ordered Sr<sub>0.5</sub>Ca<sub>0.5</sub>Ga<sub>2</sub> in F-43m, No. 216, neutral vacancy on the strontium sublattice (V<sub>Sr</sub>), simulation box of 48 atoms by HSE06 (remark: doubtful) => electronic DOS in a window of about ±0.4 eV centered on the Fermi energy 0.464 states/eV per atom
Ti2CN in P3m1, neutral N vacancy (site 3 of 3), 48-atom cell by r2SCAN => electronic DOS in a window of about ±0.4 eV centered on the Fermi energy 0.295 states/eV per atom
Sc<sub>5</sub>RuPd<sub>4</sub> in P4/mmm, No. 123 by r2SCAN => electronic DOS in a window of about ±0.4 eV centered on the Fermi energy 0.529 states/eV per atom
Y<sub>4</sub>SbBi<sub>3</sub> in P2/c, No. 13, neutral vacancy on the bismuth sublattice (V<sub>Bi</sub>) (site 1 of 3), simulation box of 32 atoms by HISS (remark: doubtful: the average over energy may be far from the value at the Fermi level itself, and can even change the other way) => electronic DOS in a window of about ±0.4 eV centered on the Fermi energy 0.154 states/eV per atom
Ca<sub>3</sub>LaZn<sub>8</sub> in P3, No. 143 by HSE06 => electronic DOS in a window of about ±0.4 eV centered on the Fermi energy 0.395 states/eV per atom
IrRh<sub>6</sub>Zn in P4/mmm, No. 123, neutral vacancy on the iridium sublattice (V<sub>Ir</sub>), simulation box of 32 atoms by r2SCAN => electronic DOS in a window of about ±0.4 eV centered on the Fermi energy 1.075 states/eV per atom
Sc<sub>2</sub>SbSe in P-6m2, No. 187 by r2SCAN+D3(BJ)-ATM => electronic DOS in a window of about ±0.4 eV centered on the Fermi energy 0.472 states/eV per atom
Ag<sub>2</sub>In in Pnma, No. 62, neutral interstitial carbon (C<sub>i</sub>), simulation box of 24 atoms by r2SCAN+D3(BJ)-ATM => electronic DOS in a window of about ±0.4 eV centered on the Fermi energy 0.260 states/eV per atom
Mg<sub>2</sub>Au in Pnma, No. 62, neutral gold antisite on the magnesium site (Au<sub>Mg</sub>) (site 2 of 2), simulation box of 24 atoms by EV93 => electronic DOS in a window of about ±0.4 eV centered on the Fermi energy 0.323 states/eV per atom
Ba<sub>8</sub>Pt<sub>3</sub>Pd<sub>2</sub> in C2/m, No. 12, neutral palladium antisite on the platinum site (Pd<sub>Pt</sub>) (site 2 of 2), simulation box of 26 atoms by MS-PBEl => electronic DOS in a window of about ±0.4 eV centered on the Fermi energy 0.532 states/eV per atom
Zr<sub>2</sub>Ti<sub>3</sub>NbN<sub>6</sub> in Pm, No. 6 by rev-vdW-DF2 => electronic DOS in a window of about ±0.4 eV centered on the Fermi energy 0.404 states/eV per atom
LaYSbO<sub>2</sub> in I4mm, No. 107, neutral vacancy on the antimony sublattice (V<sub>Sb</sub>), simulation box of 25 atoms by PBEsol (remark: doubtful: the cell's symmetry or starting geometry may have kept it from a lower structure) => electronic DOS in a window of about ±0.4 eV centered on the Fermi energy 0.212 states/eV per atom